First-principles data

ZrSi2-type hafnium digermanide by isotropic Eliashberg theory in r2SCAN => superconducting critical temperature Tc (isotropic Migdal–Eliashberg, r2SCAN) 0.0 K; vs observed: superconducting temperature 2.2 K
HoBeSi (P-6m2, #187) by isotropic Eliashberg theory in r2SCAN => superconducting critical temperature Tc (isotropic Migdal–Eliashberg, r2SCAN) 0.0 K